First-principles data

At the GW (G0W0@PBE) level, tetragonal Al2LaO6Sc [P4/mmm, #123] (under 15 GPa pressure) shows a computed lowest direct bandgap of 4.480 eV. According to PBEsol, rhombohedral AgBrClNa [R3m, #160] has a directionally averaged hole effective mass (harmonic mean) of 1.099 mₑ, a G_Hill of 9.84 GPa, a modulus of elasticity (Hill average) of 26.95 GPa, a single-crystal elastic constant C11 of 48.74 GPa and a single-crystal elastic constant C12 of 30.02 GPa.